Calculated properties

DFT (PBEsol) gives a (010) slab of MoCr (~11 Å slab cut parallel to {110} of the cubic parent structure, with Ta occupying the outermost Cr sites) an electronic density of states near the Fermi level (within about 0.2 eV) of 0.859 states/eV per atom.
evGW@r2SCAN predicts that Fe_Mo (site 1 of 3) in ordered W0.25Mo0.75S0.25Se1.75 (Pm) (1/12 substitution) (remark: doubtful) has a calculated maximum gap around the Fermi energy of 0.759 eV and a calculated E_LUMO − E_HOMO of 0.759 eV.
AM05 predicts that Cs2Ag2CrTe4 (C2/m) has a magnetic moment of 0.31 μB per atom.
BEEF-vdW predicts that Pd_Pt (site 2 of 2) in Pt2Al (Pnma) (12.5% Pd-doped) has an electronic density of states near the Fermi level (within about 0.4 eV) of 0.369 states/eV per atom.